DFT results

[PBE0-D3(BJ)//ωB97X-D3(BJ)] the gas-phase ion-pair formation e⁻ + BH2(NCO) → BH(NCO)⁺ + H⁻ + e⁻ (remark: not checked against measurements): thermochemical reaction threshold ΔE(0 K) = 10.70 eV
[TASK] beta-molybdenum monoboride (Cmcm, No. 63) (remark: not checked against measurements): ballistic-limit conductance per cross-sectional area, current crossing the (001) plane = 1.23 ×10¹⁵ S/m², ballistic-limit conductance per cross-sectional area, current crossing the (100) plane = 0.898 ×10¹⁵ S/m², ballistic-limit conductance per cross-sectional area, current crossing the (010) plane = 0.967 ×10¹⁵ S/m², ballistic-limit conductance per cross-sectional area, current crossing the (110) plane = 0.917 ×10¹⁵ S/m², ballistic-limit conductance per cross-sectional area, current crossing the (101) plane = 1.05 ×10¹⁵ S/m², ballistic-limit conductance per cross-sectional area, current crossing the (011) plane = 1.19 ×10¹⁵ S/m²
[r2SCAN] amorphous-phase InGaZnO₄, O atom (bonded to 1 In and 2 Ga; 3.19 Å from the defect) at interstitial H (charge -1; as H on metal; nearest metals In at 1.8 Å, In at 2.0 Å, Ga at 3.0 Å, Ga at 3.0 Å and In at 3.1 Å) (remark: such values missed their lab check; a learned potential made the glass; usually not the lowest form at this charge; includes a lasting rearrangement of the glass): nuclear quadrupole coupling constant C_Q of ¹⁷O = 5.30 MHz, EFG asymmetry parameter η = 0.29
[detailed balance with unit sticking on optB88-vdW//rev-vdW-DF2] surface-bound SiClI₃ on (101̄1)-oriented hexagonal MoSi₂ with silicon termination (remark: the same calculation in rev-vdW-DF2 missed its lab check on binding energies): base-10 logarithm of the desorption rate constant in s⁻¹ at 200 °C = 9.1, base-10 logarithm of the desorption rate constant in s⁻¹ at 300 °C = 10.4, base-10 logarithm of the desorption rate constant in s⁻¹ at 400 °C = 11.4